First-principles data

Calculations on an isolated Nb atom on suspended single-layer h-BN containing a hexavacancy whose 6 edge atoms are each passivated by one H (at the first-order saddle point of the penetration path) with r²SCAN+rVV10 yield a vertical distance from the sheet midplane of 0.09 Å, a net Bader charge of Nb of 0.78 e, a Hirshfeld moment on Nb of 2.42 μB, a total spin moment of the cell of 3 μB, a minimum Nb–H distance of 1.82 Å and a minimum Nb–B distance of 2.20 Å. With r²SCAN+rVV10, we obtain for one Na adatom on freestanding perfect h-BN monolayer with the in-plane lattice expanded by 6% biaxially (at the first-order saddle point of the penetration path) a vertical distance from the sheet midplane of 0.13 Å, a net Bader charge of Na of 0.82 e, a Hirshfeld moment on Na of 0.11 μB, a total spin moment of the cell of 1 μB, a minimum Na–N distance of 2.04 Å and a minimum Na–B distance of 2.19 Å. With r²SCAN+rVV10, we obtain for one Mn atom on free-standing monolayer 1H-WSe2 with two Se vacancies, one in each face and as close as they can be (at the transition state for passing through) a vertical distance from the sheet midplane of 0.00 Å, a net Bader charge of Mn of 0.05 e, a Hirshfeld moment on Mn of 2.21 μB, a total spin moment of the cell of 1 μB, a minimum Mn–W distance of 2.15 Å and a deformation energy of the sheet of 3.56 eV. Calculations on one Zn atom on free-standing monolayer 1H-MoS2 with a 21.8° tilt boundary of pentagons and heptagons, with S-S bonds (where it lands) with r²SCAN+rVV10 (remark: this method missed its lab check) yield a vertical distance from the sheet midplane of 3.91 Å. With r²SCAN+rVV10, we obtain for single Ga adatom on a free-standing pristine 1H-WSe2 monolayer (at the first-order saddle point of the penetration path) a vertical distance from the sheet midplane of 0.81 Å, a net Bader charge of Ga of 0.57 e, a Hirshfeld moment on Ga of 0.07 μB, a total spin moment of the cell of 1 μB, a minimum Ga–Se distance of 2.27 Å and a minimum Ga–W distance of 2.45 Å. With r²SCAN+rVV10, we obtain for one Pt atom on free-standing pristine monolayer 1H-WSe2 (where it lands) (remark: this method missed its lab check) a vertical distance from the sheet midplane of 2.77 Å. With r²SCAN+rVV10, we obtain for a lone Cu atom on a free-standing graphene sheet with a 555777-type double vacancy (at its final position after adsorption) (remark: this method missed its lab check) a vertical distance from the sheet midplane of 1.58 Å. With r²SCAN+rVV10, we obtain for one Ne atom on free-standing graphene with a divacancy (at the transition state for passing through) a distance d from the membrane midplane of 0.00 Å, a lateral separation from the defect centre of 0.00 Å, a net Bader charge of neon of -0.06 e, a minimum Ne(guest)–C(sheet) distance of 1.99 Å, a pore widening, taken as the average in-plane shift of the nearest atoms away from the guest of 0.16 Å and a largest shift in position of a sheet atom of 0.40 Å. With r²SCAN+rVV10, we obtain for one Pd adatom on 2% biaxially tensile-strained free-standing monolayer 1H-MoS2 with two S vacancies, one on each face, as near as they can be (at its final position after adsorption) (remark: this method missed its lab check) a vertical distance from the sheet midplane of 1.97 Å. With r²SCAN+rVV10, we obtain for K adatom on free-standing single-layer hexagonal BN with a four-atom vacancy (one N plus its three nearest neighbours) and 6 O-substituted rim atoms (at the first-order saddle point of the penetration path) a vertical distance from the sheet midplane of 0.00 Å, a net Bader charge of K of 0.76 e, a Hirshfeld moment on K of 0.28 μB, a total spin moment of the cell of 1 μB, a minimum K–O distance of 2.57 Å and a minimum K–B distance of 2.97 Å. With r²SCAN+rVV10, we obtain for a single Co atom on unsupported monolayer hexagonal BN with one B vacancy at 4% equibiaxial tensile strain (at its final position after adsorption) (remark: this method missed its lab check) a vertical distance from the sheet midplane of 0.04 Å. Calculations on one Cr atom on free-standing monolayer 1H-MoSe2 with one Mo vacancy (where it lands) with r²SCAN+rVV10 (remark: this method missed its lab check) yield a vertical distance from the sheet midplane of 0.00 Å. With r²SCAN+rVV10, we obtain for one Rh atom on free-standing pristine monolayer 1H-MoS2, at 6% biaxial tension (at the transition state for passing through) a vertical distance from the sheet midplane of 0.77 Å, a net Bader charge of Rh of 0.14 e, a Hirshfeld moment on Rh of 0.06 μB, a total spin moment of the cell of 1 μB, a minimum Rh–S distance of 2.29 Å and a minimum Rh–Mo distance of 2.50 Å. With r²SCAN+rVV10, we obtain for a single Au atom on free-standing graphene with a divacancy co-doped by N and O alternating over its 4 rim sites (at the first-order saddle point of the penetration path) a vertical distance from the sheet midplane of 0.00 Å, a net Bader charge of Au of 0.49 e, a Hirshfeld moment on Au of 0.00 μB, a total spin moment of the cell of 0 μB, a minimum Au–N distance of 1.95 Å and a deformation energy of the sheet of 1.95 eV. Calculations on one Fe atom on free-standing monolayer 1H-MoS2 with one Mo vacancy (where it lands) with r²SCAN+rVV10 (remark: this method missed its lab check) yield a vertical distance from the sheet midplane of 0.00 Å. Calculations on one Cl atom on free-standing monolayer h-BN with a single B vacancy (where it lands) with r²SCAN+rVV10 yield a distance d from the membrane midplane of 1.85 Å, a net Bader charge of chlorine of 0.05 e, a magnetic moment in the PAW sphere of Cl of 0.00 μB, a minimum Cl(guest)–N(sheet) distance of 1.71 Å, a largest shift in position of a sheet atom of 0.84 Å and a M_tot (spin) of 0.00 μB. Calculations on single Ti adatom on a free-standing pristine 1H-MoSe2 monolayer (at its energetically most favourable site) with r²SCAN+rVV10 (remark: a lower state that displaces an atom of the sheet isn't counted) yield a vertical distance from the sheet midplane of 0.00 Å, a net Bader charge of Ti of 1.30 e, a Hirshfeld moment on Ti of 0.00 μB, a total spin moment of the cell of 0 μB, a minimum Ti–Mo distance of 2.37 Å and a minimum Ti–Se distance of 2.54 Å. Calculations on single Al atom on freestanding monolayer h-BN with a tetravacancy (one N and its three nearest neighbours missing) (at its final position after adsorption) with r²SCAN+rVV10 (remark: this method missed its lab check) yield a vertical distance from the sheet midplane of 0.02 Å. With r²SCAN+rVV10, we obtain for In adatom on free-standing 1H-phase MoS2 monolayer with three missing S columns about a single ring (at its final position after adsorption) (remark: this method missed its lab check) a vertical distance from the sheet midplane of 2.70 Å. Calculations on an Pt adatom on suspended graphene with a double vacancy in which 4 of the edge carbons are substituted by O (at its final position after adsorption) with r²SCAN+rVV10 (remark: this method missed its lab check) yield a vertical distance from the sheet midplane of 2.07 Å. With r²SCAN+rVV10, we obtain for one Pb atom on a free-standing pristine HfSe2 monolayer with the octahedral 1T structure (at the first-order saddle point of the penetration path) a vertical distance from the sheet midplane of 1.11 Å, a net Bader charge of Pb of 0.23 e, a Hirshfeld moment on Pb of 0.00 μB, a total spin moment of the cell of 0 μB, a minimum Pb–Se distance of 2.70 Å and a minimum Pb–Hf distance of 2.83 Å. With r²SCAN+rVV10, we obtain for Sb adatom on free-standing tetravacancy graphene (missing one C and its 3 nearest neighbours) (at its final position after adsorption) (remark: this method missed its lab check) a vertical distance from the sheet midplane of 1.40 Å. Calculations on an Mn adatom on suspended graphene with a double vacancy in which 4 of the edge carbons are substituted by O (at the first-order saddle point of the penetration path) with r²SCAN+rVV10 yield a vertical distance from the sheet midplane of 0.34 Å, a net Bader charge of Mn of 1.38 e, a Hirshfeld moment on Mn of 3.46 μB, a total spin moment of the cell of 3 μB, a minimum Mn–O distance of 1.80 Å and a minimum Mn–C distance of 1.92 Å. With r²SCAN+rVV10, we obtain for individual Cs atom on substrate-free graphene with an isolated C monovacancy (at its final position after adsorption) (remark: this method missed its lab check) a vertical distance from the sheet midplane of 2.78 Å. Calculations on Re adatom on free-standing single-layer hexagonal BN with a four-atom vacancy (one N plus its three nearest neighbours) and 6 O-substituted rim atoms (at its final position after adsorption) with r²SCAN+rVV10 (remark: this method missed its lab check) yield a vertical distance from the sheet midplane of 2.33 Å. Calculations on one Bi atom on free-standing monolayer 1H-WSe2 with two neighbouring empty Se columns (where it lands) with r²SCAN+rVV10 (remark: this method missed its lab check) yield a vertical distance from the sheet midplane of 2.26 Å. Calculations on one Li atom on free-standing graphene with a single C vacancy whose 3 rim atoms are replaced by N (where it lands) with r²SCAN+rVV10 (remark: this method missed its lab check) yield a vertical distance from the sheet midplane of 1.12 Å. Calculations on one Ru atom on free-standing 1L 1H-MoS2 with a 21.8°-misoriented 5-7 tilt boundary with Mo-Mo bonds (at the first-order saddle point of the penetration path) with r²SCAN+rVV10 yield a vertical distance from the sheet midplane of 0.07 Å, a net Bader charge of Ru of 0.16 e, a minimum Ru–Mo distance of 2.30 Å, a minimum Ru–S distance of 2.31 Å and a deformation energy of the sheet of 3.12 eV. Calculations on single Rh atom on freestanding 1H-MoSe2 monolayer with two adjacent Se column vacancies (four Se atoms missing) (at its final position after adsorption) with r²SCAN+rVV10 (remark: this method missed its lab check) yield a vertical distance from the sheet midplane of 1.28 Å. With r²SCAN+rVV10, we obtain for 1T-PtSe2 monolayer, free-standing, with adjacent upper-face and lower-face Se vacancies at minimum separation and one Sn atom (at the first-order saddle point of the penetration path) a vertical distance from the sheet midplane of 1.23 Å, a net Bader charge of Sn of 0.86 e, a Hirshfeld moment on Sn of 0.08 μB, a total spin moment of the cell of 0 μB, a minimum Sn–Pt distance of 2.58 Å and a minimum Sn–Se distance of 2.75 Å. With r²SCAN+rVV10, we obtain for individual Rh atom on substrate-free graphene with an isolated C monovacancy (at the first-order saddle point of the penetration path) a vertical distance from the sheet midplane of 0.31 Å, a net Bader charge of Rh of 0.33 e, a minimum Rh–C distance of 1.77 Å and a deformation energy of the sheet of 2.39 eV. With r²SCAN+rVV10, we obtain for one B atom on free-standing monolayer h-BN with a single B vacancy (in its as-landed position) a distance d from the membrane midplane of 0.00 Å, a net Bader charge of boron of 2.26 e, a magnetic moment in the PAW sphere of B of 0.00 μB, a minimum B(guest)–N(sheet) distance of 1.44 Å, a largest shift in position of a sheet atom of 0.34 Å and a M_tot (spin) of 0.00 μB.